First-principles data

- ordered Mo0.75W0.25S2, nanosheet: PET-OMat-S (machine-learned potential) ΔE_f -0.9 eV/atom
- Bi4O4TeSe (#65): SCAN (remark: doubtful: it includes the strain energy of another functional's geometry) ΔE_f -0.9 eV/atom
- Li3NbTe2S2 (Cmm2): PBE+D2 ΔE_f -1.0 eV/atom
- AgCdAsS3 (Cc): PET-OMat-S (machine-learned potential) ΔE_f -0.3 eV/atom
- Ru4CuAg3 (#166): PBEsol ΔE_f 0.5 eV/atom
- Sn3ZnO4 (#65): PBEsol ΔE_f -0.9 eV/atom
- KRb5F6 (#12): PBEsol ΔE_f -2.7 eV/atom
- ordered Al0.25In0.75P0.25As0.75 (#38): SevenNet-l3i5 (machine-learned potential) ΔE_f -0.3 eV/atom
- K2NaNb3O9 (#156): AM05 (remark: doubtful: it includes the strain energy of another functional's geometry) ΔE_f -2.6 eV/atom
- SrEuTi2O6 (#225): PBEsol ΔE_f -3.3 eV/atom
- Na2Bi2SeS3 (Imm2): LDA ΔE_f -0.8 eV/atom
- Ta2Co (#140): PBEsol ΔE_f -0.3 eV/atom